Computed values

Calculations on a neutral Ir vacancy (4-fold site) in Sr2Ir3AgGa4 (P-4m2) (30-atom cell, from the pure elements) with HSE06 (remark: doubtful: it includes the strain energy of another functional's geometry) yield an E_form of 1.13 eV. With r2SCAN+D3(BJ), we obtain for neutral antisite Ca on the Ru sublattice (CaRu) in tetragonal CaRu2C2 (I4/mmm, #139) (relative to the pure elements, supercell of 25 atoms) an E_form of 1.08 eV. With PET-MAD-S 1.6+D3(BJ) (machine-learned potential), we obtain for a neutral Sb self-interstitial (Sb_i) in paraelectric antimony sulphoiodide (relative to the pure elements, supercell of 24 atoms) an E_form of 2.40 eV. With SevenNet-0 (machine-learned potential), we obtain for neutral antisite Al on the In sublattice (AlIn) (5-fold site) in hexagonal ordered In1.5Al0.5O3 (P-6m2, #187) (relative to the pure elements, supercell of 30 atoms) an E_form of -4.30 eV. Calculations on a neutral K-site vacancy (VK) (10-fold site) in tetragonal K5AuO2Te (P4/mmm, #123) (relative to the pure elements, supercell of 36 atoms) with HSE06 (remark: doubtful: it includes the strain energy of another functional's geometry) yield an E_form of 2.81 eV. With MACE-MPA-0 (machine-learned potential), we obtain for a neutral Sb-site vacancy (VSb) in tetragonal Ag6SnSb (P4/mmm, #123) (relative to the pure elements, supercell of 32 atoms) an E_form of 0.80 eV. Calculations on neutral antisite In on the Mg sublattice (InMg) (9-fold site) in orthorhombic SrMg5In2 (Immm, #71) (relative to the pure elements, supercell of 24 atoms) with GGA-PBEsol (remark: doubtful: it relaxed to a cell whose proportions differ from the given one's by over 8%) yield an E_form of -0.15 eV. Calculations on a neutral Se-site vacancy (VSe) in tetragonal ordered PbSe0.5Te0.5 (I4_1/amd, #141) (relative to the pure elements, supercell of 32 atoms) with LDA (remark: doubtful: it includes the strain energy of another functional's geometry) yield an E_form of 2.46 eV.